Computed values

the reaction Mo(C6H6)(CO)3(g) + 3/4 CH3CH(CH3)OH(g) → Mo(s) + 5/4 C6H6(g) + 3/4 CH3C(CH3)O(g) + 3/2 CO2(g) / r²SCAN+rVV10//rev-vdW-DF2 (remark: this method missed its lab check, putting depositions too far uphill) / electronic energy of reaction -0.80 eV / reaction Gibbs energy at 200 °C with all gaseous species at partial pressures of 1 bar -1.90 eV / reaction Gibbs energy at 300 °C with all gaseous species at partial pressures of 1 bar -2.11 eV / reaction Gibbs energy at 400 °C with all gaseous species at partial pressures of 1 bar -2.33 eV